Hf2SnS4Se2 (space group P-3m1, #164) by rev-vdW-DF2 → computed Eg 0.32 eV
Ni2Cu2Zn (space group R-3m, #166) by r²SCAN → volume per atom 11.4 Å³ per atom
C3Se8 (space group P-1, #2), under 1 GPa pressure by rVV10 → volume per atom 22.6 Å³ per atom
BaLaNiAsO6 (space group Cm, #8) by GAM → largest single-site spin moment (m_max) 1.519 μB
Ga3Al4N3As4 (space group Imm2, #44), shear strain of +4.5% between the [010] and [001] directions by r²SCAN → computed Eg 0.00 eV
CdIn7 (space group Fm-3m, #225) by HSE (remark: doubtful) → D(E) averaged from about 0.2 eV below to about 0.2 eV above EF 0.440 states/eV per atom
Ta6ON5 (space group I4/mmm, #139) by GGA-PBEsol → formation energy from the elements -1.10 eV per atom
CaCo2Sn2 (space group I4/mmm, #139) by HSE → computed Eg 0.00 eV
Ti4Mn2Rh4Au2Al3Ga (space group Fmm2), +1.5% uniaxial strain along [010] by r²SCAN → volume per atom 14.2 Å³ per atom
Ti4Ir2Co (space group R-3m, #166) by PET-OMat-S (machine-learned potential) → elastic stiffness c44 51.20 GPa, VRH Poisson's ratio 0.360, longitudinal wave velocity of the polycrystalline aggregate 5.030 km/s, S-wave velocity of the polycrystalline material 2.349 km/s, θD from elastic constants 312.7 K
In3As2Sb (space group Immm, #71), (001) biaxial strain, ε = +1% by LDA → D(E) averaged from about 0.2 eV below to about 0.2 eV above EF 0.544 states/eV per atom, total energy per atom referenced to zero strain 1.295 meV/atom, average of the two in-plane principal stresses (tension taken as positive) 0.869 GPa
FeNi4Zn2Sn (space group P4/mmm, #123), in the unit cell of FeIr4Zn2Sn by GGA-PBEsol → D(E) averaged from about 0.2 eV below to about 0.2 eV above EF 0.882 states/eV per atom, electron spin polarization in an energy window around EF -39.58 %, largest single-site spin moment (m_max) 2.988 μB, magnetocrystalline anisotropy per atom (positive favours an easy axis over an easy plane) 0.023 meV/atom, MAE per unit volume (positive for easy-axis anisotropy) 0.256 MJ/m³, orbital contribution to the magnetic moment of the most magnetic element 0.075 μB
ZrNi2Si2 (space group I4/mmm, #139), (100) biaxial strain, ε = +1% by rMS-RPBEl → D(E) averaged from about 0.2 eV below to about 0.2 eV above EF 0.581 states/eV per atom
RuCo3NiAg3 (space group P1, #1), P1 ordering, 47% unlike pairs by HSE (remark: doubtful: it includes the strain energy of another functional's geometry) → configurational energy relative to the ordered P1 structure containing 40% unlike pairs -12.13 meV/atom
CoNi3 (space group I4/mmm, #139) by GGA-PBEsol → formation energy from the elements 0.00 eV per atom
RbCoS2 (space group R-3m, #166) by TASK → electron band mass 0.56 mₑ